Computed values

Q: What does HISS give for the (100) facet of tetragonal Na₃CoO₂ (P4₂/mnm, tetragonal) (13.9 Å film)?
A: The CBM depth below vacuum is 1.52 eV.

Q: What does HSE12 give for a sheet of NbSe2Cl2 (P-1) (1 layer)?
A: The CBM depth below vacuum is 3.63 eV.

Task: estimate the BEEF-vdW result for the (010) surface of RhNbO4 (P2/c) (17.1 Å film).
Answer: CBM depth below vacuum 6.09 eV

Q: What does r²SCAN+rVV10 give for a nanosheet of monoclinic Hf₂ZrS₄Se₂ (Cm, monoclinic) (1 layer)?
A: The CBM depth below vacuum is 5.07 eV.